Mo2TaW (space group #35); DFT-r2SCAN (remark: without LO-TO splitting); highest zone-center phonon: 250 cm-1
C2HfTa (space group #123); MACE-MPA-0 (machine-learned potential) (remark: without LO-TO splitting); highest zone-center phonon: 638 cm-1
TaNbP2 (space group Imm2); PET-MAD-S 1.6 (machine-learned potential) (remark: without LO-TO splitting); highest zone-center phonon: 368 cm-1
GeHfSi3Ti (space group #5); MACE-MPA-0 (machine-learned potential) (remark: without LO-TO splitting); highest zone-center phonon: 320 cm-1
Ba2Ca5 (space group #12); PET-OMat-S (machine-learned potential) (remark: without LO-TO splitting); highest zone-center phonon: 141 cm-1
ClNOs2P2 (space group #7); PET-OMAD-S (machine-learned potential) (remark: without LO-TO splitting); highest zone-center phonon: 555 cm-1
IrPtSi2 (space group Pmc21); PET-OMat-S (machine-learned potential) (remark: without LO-TO splitting); highest zone-center phonon: 425 cm-1
Al3AsP2 (space group #44); DFT-PBE (remark: without LO-TO splitting); highest zone-center phonon: 424 cm-1
Cs3HF2 (space group Immm); DFT-PBEsol (remark: without LO-TO splitting); highest zone-center phonon: 587 cm-1
MnBi2Se2Te2 (space group R-3m); SevenNet-l3i5+D3(BJ) (machine-learned potential) (remark: without LO-TO splitting); highest zone-center phonon: 164 cm-1
Cd2Hg2SeTe3 (space group #160); PET-OMAD-S (machine-learned potential) (remark: without LO-TO splitting); highest zone-center phonon: 178 cm-1
MgZn5O6 (space group P31m); rigid-ion Morse (force field) (remark: without LO-TO splitting); highest zone-center phonon: 653 cm-1
Al5Ni2 (space group #166); MACE-MPA-0 (machine-learned potential) (remark: without LO-TO splitting); highest zone-center phonon: 304 cm-1
Cu5Ni2 (space group #12); MEAM (force field) (remark: without LO-TO splitting); highest zone-center phonon: 252 cm-1
GaInS3 (space group #155); DFT-PBE (remark: without LO-TO splitting); highest zone-center phonon: 336 cm-1
Al3NiPt (space group #156); SevenNet-l3i5 (machine-learned potential) (remark: without LO-TO splitting); highest zone-center phonon: 357 cm-1